Simulation summary

HSE06 (relaxed in HSE06) + transition-state theory with r2SCAN prefactors gives interstitial H in amorphous In-Ga-O with an In/Ga atomic ratio of 3/1 (S5 (180-atom structural model)) (remark: a learned potential made the glass; the activation energy is too high, to judge by measurements; the highest saddle's energy is only estimated) an activation energy Ea for diffusion of the defect with charge +1 between 100 and 400 °C of 1.56 eV and a log10 of the frequency factor D0 for diffusion in cm²/s, charge +1, 100–400 °C of -1.2.